At the DFT-r2SCAN level, Mg2MnTi3O8 (P213, cubic) shows a volume of 11.0 Å³/atom.
According to DFT-r2SCAN, Nb6SnBi (Pm-3) has a volume of 18.9 Å³/atom.
At the DFT-HSE06 level, YAlTeO6 (P312, trigonal) shows a volume of 11.8 Å³/atom.
At the r²SCAN+U level, NiPd4O5 (P42/m, tetragonal) shows a volume of 12.2 Å³/atom.
At the DFT-r2SCAN level, ZnInF3 (P63/mmc, hexagonal) shows a volume of 14.4 Å³/atom.
At the r²SCAN+rVV10 level, In4SnBi4 (I4/m) shows a volume of 28.7 Å³/atom.
According to DFT-r2SCAN, W2Tc5Ge2 (Cmcm) has a volume of 14.6 Å³/atom.
At the DFT-r2SCAN level, Pd5Au7 (Cmmm) shows a volume of 16.4 Å³/atom.